DFT results

crystal; space group; theory; result
TaZr; P4/nmm, No. 129; PET-OMAD-S (machine-learned potential); "elastic constant C44 29.95 GPa; Poisson's ratio (Hill average) 0.393; longitudinal speed of sound in a polycrystal 3.462 km/s; transverse speed of sound in a polycrystal 1.455 km/s; elastic Debye temperature 181.0 K"
SrBiSbSnO6; R3; MACE-MPA-0 (machine-learned potential); volume 17.2 Å³ per atom